DFT results

HSE06 predicts that Ag1 Hg1 La4 Mg1 Sn1 [Pmmm, orthorhombic] (remark: doubtful: the cell and its end members may not have kept one structure) has an energy of mixing from Mg2La4HgSn and Ag2La4HgSn in the Pmmm structure of 15.72 meV/atom.